First-principles data

* 3C-SiC (F-43m), Zn on Si's site, 3C polytype, charge 0, spin 1, about C3v symmetry, nucleus: Si with 4 C at 1.85 to 1.89 Å, 1.85 Å from the atom with the most spin, mean of 3 alike: HSE06 (remark: the isotropic part lacks core polarization) ²⁹Si principal hyperfine coupling constant (smallest in magnitude) 11.0 MHz, ²⁹Si A-tensor principal component of second-largest magnitude 11.0 MHz, largest-magnitude principal component of A(²⁹Si) 11.5 MHz